Calculated properties

monoclinic Pd3 Si1 Sr1 [C2/m], Pt$_{\mathrm{Pd}}$ center (12-fold site), 1 in 18 by OFR2 (remark: doubtful: it includes the strain energy of another functional's geometry) -> substitution energy E$_{sub}$ -0.31 eV